Calculated properties

Task: estimate the DD-RSH-CAM result for Rh substituting for Zn in rhombohedral indium gallium zinc oxide (ZnInGaO4) (space group R3m).
Answer: ZPL position for electron capture by a center of charge +2 2.56 eV, structural relaxation energy after a defect of charge +2 captures an electron 1.30 eV, ⟨ħω⟩ (e⁻ capture, initial q = +2) 76 meV, lower bound on the Huang–Rhys factor S for electron capture in charge state +2 17.1, classical barrier height Eb for radiationless electron capture at defect charge +2 0.30 eV and luminescence band maximum for radiative capture of an electron by the defect with charge +2 1.26 eV

Task: estimate the r2SCAN+rVV10 with HSE06 band edges result for C substituting for As in alpha-arsenic selenide (on the 4e site with 3 Se neighbours at a mean 2.42 Å) (remark: this method missed its lab check on levels).
Answer: ZPL energy for hole capture by the -1 charge state 1.41 eV, relaxation energy for hole capture in charge state -1 0.16 eV, average phonon energy ⟨ħω⟩ for hole trapping at a defect of charge -1 33 meV, ΔEb (classical, nonradiative hole capture, q = -1) 2.42 eV and photoluminescence linewidth at 300 K for recombination of a valence-band hole with the defect in charge state -1 0.23 eV

Q: What does DD-RSH-CAM give for Er on Ti's site in anatase TiO2 (space group I41/amd) (remark: this method missed its lab check on levels)?
A: The ZPL position for electron capture by a center of charge 0 is 2.91 eV, the structural relaxation energy after a defect of charge 0 captures an electron is 1.63 eV, the ⟨ħω⟩ (e⁻ capture, initial q = 0) is 57 meV, the lower bound on the Huang–Rhys factor S for electron capture in charge state 0 is 28.5, the classical barrier height Eb for radiationless electron capture at defect charge 0 is 0.25 eV and the luminescence band maximum for radiative capture of an electron by the defect with charge 0 is 1.28 eV.

Q: What does HSE06 give for a Se substitutional in diamond (carbon)?
A: The ZPL energy for hole capture by the +1 charge state is 2.88 eV, the relaxation energy for hole capture in charge state +1 is 0.68 eV, the average phonon energy ⟨ħω⟩ for hole trapping at a defect of charge +1 is 92 meV, the S (Huang–Rhys, lower bound) for h⁺ capture at q = +1 is 7.4, the ΔEb (classical, nonradiative hole capture, q = +1) is 1.79 eV and the peak photon energy emitted if hole capture by the +1 charge state is radiative is 2.20 eV.